Relaxed structures from a DFT study of Mg on Si's site at the Si core of the 90° Shockley partial in SiC (F-43m)

They can include metastable forms and reference structures, such as a clean host or a free molecule. Learned potentials proposed many of the starting structures, and made any amorphous part.

The defect in the dipole's cell (C288MgSi287, charge +3, net moment 1 μB), relaxed in r2SCAN:
576
Lattice="15.0888 -15.1411 0.0158 16.9147 15.1411 -0.0209 0 0 12.3218" pbc="T T T"
C 8.443 -7.891 0.015
Si 15.607 -7.255 0.005
Si 20.907 -7.241 0.007
C 15.642 -5.363 0.004
C 20.927 -5.373 0.008
Si 22.701 -4.777 0.024
Si 6.606 -4.719 0.008
Si 17.431 -4.734 0.002
C 22.753 -2.895 0.023
C 27.853 -2.913 0.004
C 6.546 -2.817 0.004
Si 6.124 0.398 0.046
Si 11.071 0.52 0.032
C 16.259 2.212 -0.006
C 27.274 2.155 0.001
C 5.893 2.268 0.008
C 11.012 2.318 0.006
Si 12.815 2.909 0.005
C 18.146 4.733 -0.001
C 23.547 4.677 0.026
C 7.576 4.82 0.011
C 12.849 4.761 0.007
Si 25.352 5.319 0.002
Si 9.343 5.409 -0.001
Si 14.627 5.381 0.003
Si 19.948 5.351 0.002
C 9.343 7.255 0.006
C 14.634 7.255 0.005
C 19.966 7.251 -0.001
Si 11.107 7.865 0.022
Si 16.403 7.889 -0.002
Si 21.757 7.876 0.004
C 11.086 9.723 0.048
C 16.37 9.777 -0.007
C 21.737 9.784 -0.006
Si 12.833 10.361 0.004
Si 18.136 10.408 -0.011
Si 8.345 -2.18 0.052
Si 23.544 2.751 0.062
Si 24.526 -2.319 0.169
C 7.922 -0.364 0.275
C 25.06 -0.498 0.604
C 26.596 -0.492 1.312
C 13.063 -12.938 1.54
Si 14.82 -12.295 1.543
C 14.744 -10.407 1.545
C 20.031 -10.353 1.539
Si 11.132 -9.814 1.549
Si 16.507 -9.768 1.546
C 11.131 -7.893 1.546
C 16.493 -7.883 1.545
Si 12.929 -7.262 1.546
Si 18.262 -7.246 1.545
C 12.962 -5.354 1.545
C 18.291 -5.366 1.543
C 7.553 -5.313 1.547
Si 9.372 -4.704 1.532
Si 14.77 -4.735 1.543
Si 20.066 -4.745 1.547
C 20.145 -2.864 1.538
C 9.426 -2.78 1.509
C 14.867 -2.836 1.54
Si 11.302 -2.194 1.525
Si 16.691 -2.207 1.535
C 22.166 -0.38 1.486
C 11.619 -0.291 1.543
C 16.915 -0.318 1.518
Si 18.754 0.313 1.493
Si 30.187 0.312 1.5
Si 3.474 0.354 1.546
Si 13.478 0.353 1.54
C 3.267 2.235 1.529
C 13.624 2.227 1.54
C 18.949 2.2 1.525
Si 26.272 2.72 1.548
Si 20.792 2.803 1.53
Si 4.976 2.93 1.524
Si 15.423 2.859 1.538
C 15.487 4.739 1.542
C 20.842 4.707 1.54
C 26.246 4.659 1.536
C 10.21 4.782 1.548
Si 6.689 5.439 1.528
Si 17.274 5.371 1.539
C 22.667 7.244 1.547
C 17.29 7.26 1.539
Si 13.749 7.877 1.547
Si 19.073 7.888 1.538
C 13.718 9.752 1.547
C 19.048 9.786 1.532
Si 15.469 10.397 1.533
Si 20.826 10.421 1.532
C 15.384 12.283 1.518
Si 17.122 12.929 1.515
C 16.919 14.822 1.5
C 21.772 -7.858 1.551
Si 7.544 -7.252 1.558
Si 23.546 -7.275 1.555
C 23.544 -5.434 1.561
Si 25.295 -4.828 1.626
C 3.84 -2.817 1.551
Si 21.923 -2.268 1.552
Si 26.97 -2.326 1.552
Si 5.617 -2.155 1.556
C 5.306 -0.257 1.569
C 8.419 2.346 1.561
Si 10.185 2.938 1.569
Si 22.653 5.319 1.565
Si 11.982 5.387 1.552
C 11.986 7.244 1.558
C 25.266 -2.989 1.715
Si 8.38 0.535 1.706
C 24.384 2.105 1.654
Si 23.919 0.232 1.866
C 29.294 -0.336 3.002
Si 21.336 0.27 3.016
Si 27.408 0.264 2.957
C 15.722 -12.926 3.084
Si 17.461 -12.277 3.087
C 12.055 -10.428 3.086
C 17.397 -10.398 3.088
Si 13.835 -9.786 3.085
Si 19.144 -9.745 3.087
C 8.444 -7.897 3.095
C 13.824 -7.889 3.085
C 19.131 -7.879 3.088
Si 10.24 -7.256 3.089
Si 15.607 -7.257 3.085
Si 20.891 -7.253 3.089
C 15.642 -5.365 3.083
C 20.901 -5.403 3.089
C 10.262 -5.328 3.085
Si 22.669 -4.835 3.093
Si 6.657 -4.662 3.089
Si 12.08 -4.721 3.086
Si 17.43 -4.735 3.083
C 22.675 -3.013 3.088
C 27.856 -2.9 3.098
C 12.156 -2.806 3.088
C 17.527 -2.846 3.078
C 6.663 -2.67 3.085
Si 2.875 -2.202 3.079
Si 8.608 -2.154 3.074
Si 14.015 -2.205 3.083
Si 19.322 -2.221 3.076
C 2.641 -0.306 3.072
C 9.175 -0.313 3.099
C 14.251 -0.312 3.086
C 19.533 -0.333 3.053
Si 0.83 0.326 3.062
Si 16.093 0.328 3.071
Si 10.889 0.371 3.12
Si 6.008 0.534 3.133
C 11.017 2.241 3.085
C 16.27 2.212 3.074
C 21.652 2.156 3.093
C 27.25 2.16 3.06
C 5.817 2.374 3.078
Si 18.083 2.843 3.07
Si 29.038 2.814 3.055
Si 12.793 2.873 3.087
Si 7.549 3.022 3.074
C 12.843 4.741 3.087
C 18.153 4.735 3.076
C 23.545 4.675 3.126
C 7.569 4.846 3.073
Si 25.353 5.314 3.084
Si 9.339 5.422 3.082
Si 14.62 5.372 3.083
Si 19.956 5.355 3.08
C 14.629 7.248 3.085
C 9.34 7.264 3.086
C 19.977 7.262 3.077
Si 11.109 7.859 3.104
Si 16.399 7.885 3.079
Si 21.773 7.893 3.082
C 11.094 9.706 3.129
C 16.366 9.772 3.074
C 21.769 9.825 3.072
Si 12.832 10.364 3.092
Si 18.129 10.404 3.069
C 18.038 12.296 3.058
Si 14.473 12.917 3.05
Si 23.533 2.752 3.183
Si 24.358 -2.342 3.266
C 23.842 -0.511 3.73
Si 8.163 0.539 4.346
C 22.3 -0.499 4.403
C 26.741 -0.38 4.543
C 13.046 -12.941 4.618
Si 14.81 -12.299 4.623
C 14.738 -10.41 4.627
C 20.028 -10.35 4.64
Si 11.152 -9.795 4.629
Si 16.502 -9.77 4.628
C 11.144 -7.888 4.626
C 16.488 -7.885 4.628
C 21.774 -7.857 4.633
Si 7.545 -7.254 4.635
Si 12.935 -7.258 4.625
Si 23.546 -7.266 4.642
Si 18.257 -7.249 4.628
C 12.97 -5.355 4.622
C 18.285 -5.372 4.626
C 23.545 -5.418 4.646
C 7.554 -5.315 4.63
Si 20.059 -4.757 4.627
Si 9.371 -4.702 4.636
Si 14.773 -4.735 4.623
C 20.131 -2.886 4.621
C 3.826 -2.827 4.614
C 14.873 -2.839 4.621
Si 21.905 -2.324 4.611
Si 26.965 -2.27 4.629
Si 5.594 -2.163 4.61
Si 16.692 -2.206 4.618
C 5.23 -0.275 4.631
C 16.91 -0.317 4.614
Si 3.437 0.348 4.616
Si 13.461 0.346 4.645
Si 18.731 0.317 4.598
Si 30.158 0.309 4.563
C 3.258 2.234 4.617
C 13.632 2.223 4.623
C 18.937 2.205 4.614
C 8.423 2.345 4.581
Si 20.772 2.817 4.618
Si 26.343 2.8 4.634
Si 4.965 2.933 4.622
Si 10.186 2.931 4.605
Si 15.426 2.855 4.618
C 15.489 4.737 4.621
C 20.835 4.717 4.625
C 26.282 4.703 4.619
C 10.211 4.78 4.615
Si 22.646 5.33 4.646
Si 6.687 5.438 4.616
Si 11.983 5.386 4.628
Si 17.276 5.368 4.618
C 11.987 7.242 4.64
C 17.29 7.257 4.618
C 22.664 7.251 4.627
Si 13.75 7.874 4.626
Si 19.072 7.884 4.617
C 13.72 9.745 4.626
C 19.044 9.781 4.609
Si 15.467 10.397 4.612
Si 20.821 10.414 4.608
C 15.378 12.286 4.597
Si 17.116 12.929 4.594
C 16.9 14.823 4.573
Si 25.304 -4.817 4.684
C 25.281 -2.969 4.738
C 9.414 -2.766 4.65
Si 11.303 -2.18 4.653
C 11.614 -0.282 4.682
C 24.559 2.139 4.739
Si 24.991 0.258 4.95
C 7.853 -0.29 5.982
Si 21.509 0.261 6.045
Si 8.336 -2.181 6.115
C 19.619 -0.336 6.1
C 29.373 -0.34 6.122
Si 0.815 0.325 6.147
Si 27.573 0.262 6.078
Si 6.041 0.387 6.145
C 21.684 2.156 6.135
C 5.877 2.265 6.143
Si 7.578 2.977 6.125
C 7.574 4.814 6.142
Si 18.131 10.405 6.148
C 18.042 12.297 6.138
Si 14.478 12.908 6.139
C 15.718 -12.927 6.166
Si 17.457 -12.276 6.167
C 12.058 -10.421 6.171
C 17.398 -10.395 6.17
Si 13.837 -9.782 6.17
Si 19.144 -9.733 6.172
C 8.444 -7.896 6.175
C 13.824 -7.886 6.168
C 19.138 -7.865 6.171
Si 10.243 -7.264 6.167
Si 15.607 -7.255 6.168
Si 20.903 -7.237 6.173
C 10.275 -5.351 6.159
C 15.642 -5.363 6.166
C 20.925 -5.37 6.171
Si 22.701 -4.776 6.185
Si 6.605 -4.72 6.165
Si 12.089 -4.734 6.165
Si 17.43 -4.733 6.166
C 22.753 -2.895 6.184
C 27.852 -2.914 6.166
C 6.538 -2.812 6.154
C 12.185 -2.831 6.167
C 17.53 -2.842 6.16
Si 2.882 -2.208 6.158
Si 14.028 -2.207 6.165
Si 19.333 -2.218 6.153
C 2.641 -0.313 6.16
C 14.272 -0.316 6.17
Si 16.086 0.326 6.155
Si 10.971 0.513 6.222
C 16.266 2.211 6.16
C 27.274 2.154 6.163
C 11.045 2.339 6.155
Si 23.544 2.75 6.223
Si 18.077 2.844 6.155
Si 29.048 2.825 6.152
Si 12.824 2.908 6.159
C 18.148 4.733 6.16
C 23.547 4.675 6.187
C 12.856 4.765 6.167
Si 25.352 5.316 6.162
Si 9.341 5.411 6.155
Si 14.629 5.383 6.162
Si 19.949 5.351 6.163
C 19.966 7.25 6.16
C 9.34 7.255 6.161
C 14.634 7.256 6.166
Si 11.106 7.865 6.182
Si 16.402 7.888 6.158
Si 21.756 7.875 6.164
C 11.084 9.722 6.208
C 16.367 9.775 6.153
C 21.735 9.783 6.151
Si 12.832 10.361 6.165
Si 24.526 -2.319 6.33
C 25.06 -0.498 6.764
Si 8.666 0.545 7.39
C 26.596 -0.492 7.474
C 9.398 -2.771 7.625
C 22.166 -0.38 7.647
C 8.448 2.347 7.638
C 13.063 -12.938 7.705
Si 14.819 -12.295 7.708
C 14.743 -10.408 7.709
C 20.039 -10.37 7.703
Si 11.132 -9.815 7.713
Si 16.505 -9.768 7.71
C 11.131 -7.895 7.712
C 16.492 -7.883 7.709
C 21.775 -7.872 7.707
Si 7.543 -7.256 7.715
Si 12.929 -7.264 7.71
Si 23.546 -7.279 7.716
Si 18.261 -7.246 7.711
C 12.964 -5.358 7.71
C 18.29 -5.366 7.707
C 23.543 -5.437 7.721
C 7.549 -5.322 7.701
Si 9.364 -4.7 7.674
Si 14.77 -4.737 7.708
Si 20.066 -4.746 7.71
C 20.145 -2.864 7.701
C 3.83 -2.827 7.704
C 14.869 -2.839 7.709
Si 21.923 -2.268 7.714
Si 26.97 -2.327 7.713
Si 5.607 -2.196 7.706
Si 11.298 -2.186 7.682
Si 16.692 -2.207 7.7
C 5.33 -0.293 7.706
C 11.646 -0.297 7.729
C 16.921 -0.319 7.686
Si 13.463 0.343 7.705
Si 18.756 0.313 7.658
Si 30.185 0.311 7.667
Si 3.448 0.352 7.692
C 3.276 2.231 7.69
C 13.622 2.223 7.702
C 18.95 2.199 7.688
Si 26.271 2.72 7.71
Si 20.792 2.802 7.692
Si 4.993 2.914 7.669
Si 15.418 2.856 7.699
Si 10.195 2.973 7.692
C 15.487 4.737 7.702
C 20.842 4.705 7.701
C 26.245 4.658 7.698
C 10.216 4.807 7.701
Si 22.652 5.317 7.726
Si 6.698 5.42 7.687
Si 11.988 5.396 7.707
Si 17.273 5.369 7.699
C 22.665 7.241 7.707
C 11.989 7.251 7.718
C 17.289 7.258 7.699
Si 13.751 7.881 7.707
Si 19.071 7.884 7.698
C 13.719 9.754 7.708
C 19.043 9.782 7.692
Si 15.469 10.398 7.694
Si 20.82 10.411 7.689
C 15.383 12.283 7.681
Si 17.121 12.928 7.678
C 16.916 14.822 7.672
Si 25.294 -4.83 7.787
C 24.383 2.104 7.815
C 25.266 -2.99 7.875
Si 23.919 0.232 8.027
C 8.909 -0.304 8.952
Si 27.407 0.263 9.119
C 15.732 -12.926 9.247
Si 17.472 -12.277 9.25
C 12.054 -10.427 9.249
C 17.403 -10.401 9.25
Si 13.835 -9.786 9.248
Si 19.153 -9.756 9.25
C 13.824 -7.89 9.248
C 19.135 -7.888 9.249
Si 15.607 -7.258 9.248
Si 20.897 -7.264 9.25
Si 10.234 -7.247 9.249
C 15.643 -5.366 9.246
C 20.903 -5.411 9.25
C 10.251 -5.309 9.242
Si 6.648 -4.68 9.243
Si 12.075 -4.719 9.246
Si 17.43 -4.735 9.246
C 22.675 -3.015 9.25
C 12.144 -2.809 9.249
C 17.528 -2.847 9.241
C 6.641 -2.717 9.228
Si 2.886 -2.21 9.242
Si 14.008 -2.207 9.246
Si 19.323 -2.221 9.238
Si 8.54 -2.135 9.173
C 2.673 -0.308 9.242
C 14.25 -0.315 9.25
C 19.536 -0.334 9.216
C 29.292 -0.337 9.166
Si 0.837 0.327 9.229
Si 16.094 0.328 9.235
Si 21.337 0.269 9.178
Si 10.753 0.394 9.203
Si 5.898 0.498 9.225
C 16.265 2.212 9.237
C 27.249 2.16 9.222
C 5.871 2.303 9.225
C 10.985 2.26 9.228
Si 18.081 2.842 9.232
Si 29.037 2.815 9.218
Si 7.623 2.948 9.239
Si 12.772 2.873 9.235
C 12.84 4.743 9.245
C 18.151 4.733 9.238
C 7.577 4.804 9.213
Si 25.352 5.315 9.245
Si 9.341 5.417 9.244
Si 14.618 5.372 9.241
Si 19.953 5.352 9.241
C 14.63 7.249 9.245
C 9.338 7.262 9.247
C 19.974 7.258 9.238
Si 16.399 7.886 9.239
Si 21.768 7.887 9.242
C 16.367 9.773 9.235
C 21.761 9.813 9.23
Si 18.131 10.404 9.23
C 18.045 12.298 9.22
Si 14.474 12.917 9.213
C 8.441 -7.895 9.255
Si 22.67 -4.839 9.255
C 27.856 -2.9 9.26
C 21.653 2.155 9.255
Si 23.533 2.752 9.345
C 23.544 4.675 9.287
Si 11.11 7.859 9.265
C 11.094 9.707 9.29
Si 12.832 10.364 9.254
Si 24.358 -2.344 9.428
C 23.842 -0.512 9.891
C 22.301 -0.5 10.564
C 26.739 -0.38 10.704
Si 30.161 0.309 10.724
C 16.908 14.823 10.734
C 13.049 -12.94 10.779
Si 14.814 -12.299 10.784
C 14.74 -10.411 10.788
C 20.047 -10.374 10.792
Si 11.15 -9.79 10.789
Si 16.504 -9.771 10.788
C 11.14 -7.88 10.786
C 16.49 -7.887 10.788
C 21.781 -7.874 10.791
Si 7.543 -7.252 10.796
Si 12.934 -7.256 10.786
Si 18.259 -7.251 10.786
Si 23.549 -7.271 10.805
C 12.966 -5.354 10.782
C 18.286 -5.374 10.786
C 23.546 -5.422 10.808
C 7.547 -5.315 10.79
Si 20.06 -4.761 10.786
Si 25.304 -4.819 10.845
Si 9.351 -4.675 10.791
Si 14.772 -4.736 10.784
C 20.132 -2.889 10.781
C 3.844 -2.821 10.778
C 14.87 -2.84 10.78
C 9.369 -2.706 10.8
Si 21.906 -2.325 10.772
Si 26.964 -2.27 10.79
Si 5.631 -2.196 10.771
Si 11.264 -2.189 10.799
Si 16.691 -2.207 10.779
C 5.4 -0.286 10.786
C 11.49 -0.282 10.787
C 16.91 -0.319 10.775
Si 18.732 0.317 10.76
Si 3.475 0.359 10.781
Mg 8.483 0.425 10.805
Si 13.447 0.362 10.776
C 3.288 2.233 10.775
C 13.608 2.23 10.78
C 18.936 2.204 10.775
C 8.441 2.447 10.778
Si 20.772 2.817 10.779
Si 26.342 2.801 10.795
Si 5.007 2.908 10.798
Si 15.417 2.858 10.776
Si 10.16 2.96 10.762
C 15.484 4.738 10.781
C 20.834 4.716 10.786
C 26.281 4.705 10.78
C 10.232 4.806 10.781
Si 22.646 5.33 10.808
Si 6.709 5.412 10.773
Si 11.988 5.398 10.786
Si 17.274 5.368 10.779
C 11.994 7.252 10.801
C 17.29 7.258 10.779
C 22.663 7.25 10.789
Si 13.753 7.879 10.787
Si 19.073 7.884 10.778
C 13.724 9.749 10.787
C 19.047 9.784 10.77
Si 15.47 10.4 10.774
Si 20.826 10.413 10.771
C 15.383 12.289 10.759
Si 17.122 12.93 10.757
C 25.281 -2.97 10.9
C 24.559 2.139 10.9
Si 24.991 0.258 11.112
Si 21.51 0.26 12.206
Si 27.573 0.262 12.237
C 15.726 -12.926 12.321
Si 17.466 -12.277 12.329
C 12.058 -10.419 12.33
C 17.403 -10.396 12.326
Si 13.837 -9.781 12.329
Si 19.151 -9.737 12.325
C 13.824 -7.885 12.327
C 19.141 -7.868 12.325
Si 10.239 -7.254 12.325
C 10.266 -5.331 12.316
Si 12.084 -4.728 12.321
C 12.172 -2.821 12.315
C 17.53 -2.843 12.319
Si 2.898 -2.205 12.323
Si 14.019 -2.208 12.317
Si 19.333 -2.219 12.312
C 2.678 -0.31 12.313
C 14.245 -0.312 12.311
C 19.62 -0.337 12.26
C 29.373 -0.34 12.28
Si 0.832 0.327 12.301
Si 16.08 0.328 12.307
C 21.684 2.156 12.296
Si 18.075 2.845 12.313
Si 29.049 2.826 12.311
Si 7.599 2.974 12.295
C 18.052 12.302 12.299
Si 14.479 12.909 12.299
